Within DFT (r2SCAN), Mo$_3$Ir [Pm$\bar{3}$n] is found to have a mean Bader charge (Mo) of 0.50 e and a mean Bader charge (Ir) of -1.49 e.
Within r2SCAN+rVV10, Li$_2$MnUTe$_4$ [P2/m] is found to have a states at Fermi level with spin-orbit coupling of 0.26 per eV per atom.
Within DFT (r2SCAN), Pd$_3$Ge [Pnma] (remark: metallic, and in good metals electrons carry most of the heat) is found to have a bulk over shear modulus of 3.92, a longitudinal sound speed of 4.36 km/s, a transverse sound speed of 1.90 km/s, a mean sound speed of 2.15 km/s, a Debye temperature of 259 K and a minimum lattice thermal conductivity of 0.74 W/(m K).
KMnBr$_5$ [P$\bar{1}$] was studied in hybrid DFT (HSE06), where its sizes of the largest moments within atomic spheres (Mn) equals 3.97 μB.
Within DFT (r2SCAN), Y$_2$FeCo$_3$Si$_4$ [P$\bar{4}$m2] is found to have a mean Bader charge (Y) of 1.73 e, a mean Bader charge (Fe) of -0.56 e, a mean Bader charge (Co) of -0.67 e and a mean Bader charge (Si) of -0.22 e.
Within r2SCAN+U, Al$_2$Np$_2$O$_5$ [P4/mmm] is found to have a mean Bader basin volume (Al) of 6.2 Å³, a mean Bader basin volume (Np) of 17.8 Å³ and a mean Bader basin volume (O) of 11.2 Å³.
SrPd$_6$Ga$_4$ [P$\bar{6}$m2] was studied in DFT (r2SCAN), where its states at the Fermi level equals 0.38 per eV per atom.
C$_{12}$H$_{14}$Br$_2$CdN$_2$ [P2$_1$/c] was studied in r2SCAN+rVV10, where its mean Bader charge (N) equals -1.33 e, its mean Bader charge (H) equals 0.06 e, its mean Bader charge (Cd) equals 1.15 e, its mean Bader charge (C) equals 0.16 e and its mean Bader charge (Br) equals -0.63 e.
Within DFT (r2SCAN), MnPt$_5$Cu$_2$ [I4/mmm] is found to have a states at Fermi level with spin-orbit coupling of 0.68 per eV per atom and a cohesive energy with spin-orbit coupling of 4.90 eV/atom.
Within DFT (r2SCAN), Ti$_2$Pd$_2$Au$_3$ [C2/m] is found to have a plasma frequency of 2.48 eV, a rms Fermi velocity of 2.60 ×10⁵ m/s, a resistivity times mean free path of 23.2 ×10⁻¹⁶ Ω m², a lowest plasma frequency of 1.88 eV, a highest plasma frequency of 3.22 eV and a resistivity times mean free path along best axis of 14.3 ×10⁻¹⁶ Ω m².
LaZnSn2 [P4/nmm] was studied in DFT (r2SCAN), where its states at Fermi level with spin-orbit coupling equals 0.42 per eV per atom.
Within r2SCAN+rVV10, Ba$_6$BiAs$_2$Cl$_3$ [C2/m] is found to have a volume of 37 Å³/atom.
ScHfNi$_2$Sn$_2$ [P3m1] was studied in DFT (r2SCAN), where its plasma frequency equals 2.54 eV, its rms Fermi velocity equals 2.65 ×10⁵ m/s, its resistivity times mean free path equals 22.4 ×10⁻¹⁶ Ω m², its lowest plasma frequency equals 2.32 eV, its highest plasma frequency equals 2.64 eV and its resistivity times mean free path along best axis equals 20.9 ×10⁻¹⁶ Ω m².
La$_2$Pt$_8$Sb [Amm2] was studied in DFT (r2SCAN), where its colour CIELAB (L*) equals 79, its colour CIELAB (a*) equals 2, its colour CIELAB (b*) equals 4 and its colour CIELAB (C*) equals 5.
Within DFT (r2SCAN), Ta$_7$Mo [Cmmm] is found to have a mean Bader basin volume (Ta) of 17.6 Å³ and a mean Bader basin volume (Mo) of 18.2 Å³.
Within DFT (r2SCAN), SrCaYBiO$_6$ [P$\bar{4}$n2] is found to have an electrons per atom (filled shells, Y 4d) of 1.3, a band centre from the valence band top (filled shells, Y 4d) of -2.23 eV, an electrons per atom (filled shells, Bi 6s) of 0.9, a band centre from the valence band top (filled shells, Bi 6s) of -8.13 eV, an electrons per atom (filled shells, Bi 6p) of 1.1 and a band centre from the valence band top (filled shells, Bi 6p) of -3.63 eV.
calcium metatantalate [C2/m] was studied in DFT (r2SCAN), where its elastic constant (C44) equals 53.7 GPa, its elastic constant (C55) equals 71.5 GPa, its elastic constant (C66) equals 51.0 GPa, its elastic constant (C15) equals 27.7 GPa, its elastic constant (C25) equals 6.5 GPa and its elastic constant (C35) equals 0.3 GPa.
Within r2SCAN+rVV10, lithium hexahydroxoplatinate(IV) [P$\bar{3}$] is found to have a bulk modulus of 52 GPa.
Sc$_3$NbMn$_8$ [P1] was studied in DFT (r2SCAN), where its elastic constant (C44) equals 57.5 GPa, its elastic constant (C55) equals 61.4 GPa, its elastic constant (C66) equals 64.1 GPa, its elastic constant (C14) equals 1.1 GPa, its elastic constant (C15) equals -0.5 GPa and its elastic constant (C16) equals 1.6 GPa.
MgBi2 [C2/m] was studied in r2SCAN+rVV10, where its elastic constant (C11) equals 42.8 GPa, its elastic constant (C12) equals 30.4 GPa, its elastic constant (C13) equals 27.3 GPa, its elastic constant (C22) equals 47.8 GPa, its elastic constant (C23) equals 33.1 GPa and its elastic constant (C33) equals 48.9 GPa.
C$_6$H$_8$Li$_2$O$_4$ [P$\bar{1}$] was studied in r2SCAN+rVV10, where its electron effective mass equals 17.00 m_e.
Ca2MgIr4P3 [P-4m2] was studied in DFT (r2SCAN), where its interband ε2 (3 eV) equals 12 and its interband ε2 (5 eV) equals 6.4.
Within DFT (r2SCAN), cubic GaV$_4$Se$_8$ is found to have a plasma frequency of 0.25 eV, a rms Fermi velocity of 1.19 ×10⁵ m/s, a resistivity times mean free path of 971 ×10⁻¹⁶ Ω m² and a spin polarisation of current of -100 %.
Within DFT (r2SCAN), La$_2$Mg$_6$Ag [C2/m] is found to have a width of hyperbolic range of 0.00 eV and a mean interband ε2 from 800 to 2500 nm of 42.